amorphous ternary oxide containing gallium and zinc in a mole ratio of 1 to 2, Zn atom (bonded to 4 O; to 5 O without the defect; 3.68 Å from the defect) at interstitial H (charge +1; as a hydroxyl; nearest metals Zn at 2.3 Å, Zn at 2.5 Å, Ga at 2.6 Å, Zn at 2.8 Å and Zn at 2.9 Å) | DFT-r2SCAN (remark: not checked against measurements; a learned potential made the glass; without the cell's charged background, about 0.2 eV higher per unit of positive charge; with the core hole its sign may differ) | initial-state Zn 1s binding-energy shift (relative to its element's mean in the defect-free film): -0.38 eV | initial-state Zn 1s binding-energy shift (relative to the same atom without the defect): 0.10 eV
In_3/C54-TiSi2(001) (bare), lowest-energy geometry found, no chemical reaction with the support | r2SCAN+rVV10 (remark: this method missed its lab check; rests on an intact structure that is metastable against reacting with the surface; the thin slab distorts; the surface is metastable, as it has a lower form) | binding energy per atom against isolated adatoms (positive if bound): 0.20 eV | energy to detach one atom as an isolated adatom: 0.10 eV | binding energy per atom against free atoms (positive if bound): 2.76 eV
corundum (Al2O3), Zn_Al-Zn_Al, charge -1, spin 1/2, about C1 symmetry, nucleus: Zn with 6 O at 1.93 to 2.16 Å, part of the defect, 1.96 Å from the atom with the most spin | r2SCAN on HSE06 geometries (remark: HSE06, which gave the structure, may spread the hole too far; the isotropic part lacks core polarization) | isotropic ⁶⁷Zn hyperfine coupling a: -26.6 MHz | axial ⁶⁷Zn hyperfine coupling b (A∥ = a + 2b): 9.14 MHz
O on C's site with added H near the interface of nitrided SiO2 on the polar faces of 4H-SiC, 6.8 Å into the 4H-SiC from interface 1, the Si face, (0001), of 4H-SiC against nitrided SiO2 | DFT-HSE06 (remark: one site in one model; one charge is only metastable; the passivant doesn't stay bonded at the defect; this method missed its lab check) | transition level above valence band of 4H-SiC (+2/+1): -0.89 eV
fluorinated rutile SnO2(110), with 9.3 F per nm², top Sn atom (originally bonded to 5 O and 1 F) carrying 4 CF3COO (the surface has 4 F fewer), 1.29 nm² cell | r2SCAN+rVV10 (remark: a state may be metastable; sensitive to the slab's thickness) | Bader charge of the Sn atom: 2.65 e | total Bader charge of the ligands: -2.67 e | outward displacement of the Sn atom: 2.98 Å | length of the Sn atom's shortest bond to the surface: 1.94 Å | number of the Sn atom's remaining bonds to the surface: 1
TiSi [Pnma], Os migration by the vacancy mechanism, on Ti's site, paired with a vacancy of Ti, axes b < c < a | DFT-r2SCAN (remark: this method missed its lab check) | activation energy of diffusion at a fixed vacancy concentration: 2.75 eV
S(O)2(OH)(OOH) + SiH(OSiH3)3 reaction yielding H2SO4 + Si(OH)(OSiH3)3 in water, 1 mol dm⁻³ in pure water, undissociated forms, no explicit solvent | r2SCAN-D4/SMD//B3LYP-D4 (remark: checked against only a few measurements) | Gibbs energy of reaction at 25 °C: -455.8 kJ/mol
clean (111) surface of iridium, band of the bend of CH bonded to two C and Co (mixed with the C-C stretch of CH bonded to two C and Co; the 4th highest in wavenumber of 6 such; 2 modes per cell) at the reacting site after the step CoCp(CO)2 → Co(C5H5)(CO)* + CO*, supercell cross-section 1.0 nm² | r2SCAN+rVV10 (remark: such values missed their lab check in r2SCAN+rVV10; the product may have lower forms) | harmonic wavenumber of the band's lowest mode: 1016 cm-1 | harmonic wavenumber of the band's highest mode: 1022 cm-1
AlN, point defect Cd_Al, charge +1, spin 1, about C1 symmetry, nucleus: Al with 4 N at 1.87 to 1.89 Å, 1.89 Å from the atom with the most spin, the higher in isotropic coupling's size of 2 such | r2SCAN on HSE06 geometries (remark: the isotropic part lacks core polarization) | isotropic ²⁷Al hyperfine coupling a: -12.7 MHz | axial ²⁷Al hyperfine coupling b (A∥ = a + 2b): 0.55 MHz
bare hexagonal La2O3(0001), band of the La-O stretch of O bonded to Hf and two La (mixed with the Hf-Cl stretch of Cl bonded to Hf; one mode per cell) at the reacting site after the step HfCl4 → HfCl3* + Cl*, supercell cross-section 1.2 nm² | DFT-PBEsol (remark: such values missed their lab check in r2SCAN+rVV10; other bonds also changed, which the equation doesn't show; the product may have lower forms; less sure, as it couples to atoms that were held) | harmonic wavenumber: 321 cm-1
reaction N2H4* → 2 NH2* on Ru(10-15) precovered with 0.6 cymene per nm², 1.69 nm² cell, cymene: p-cymene | harmonic transition-state theory on r2SCAN+rVV10//rev-vdW-DF2 (remark: the same calculation in rev-vdW-DF2 missed its lab check on clean surfaces' barriers; the search may have missed a lower arrangement of the layer; any barrier to entering the layer is left out) | log10 of the reaction probability per collision from the gas (300 °C, if the layer doesn't block it): 0.0
α-cristobalite SiO2(101) bearing 4.9 single silanols per nm² plus 2.5 added HCl per nm², one impact of a neutral 25 eV Ar atom, incident along the normal, aimed at a point 0.1 Å from the highest Si atom, on a line that passes 1.16 Å from H 0.5 Å above the top and 0.81 Å from O 0.1 Å below the top, slab at 0 K | r2SCAN molecular dynamics (remark: one trajectory, not a mean) | greatest depth of the Ar (below the host's highest atom, negative above it): 0.30 Å | closest approach of the projectile to any Cl atom: 2.60 Å | closest approach of the projectile to any H atom: 1.81 Å | closest approach of the projectile to any O atom: 1.73 Å | closest approach of the projectile to any Si atom: 2.01 Å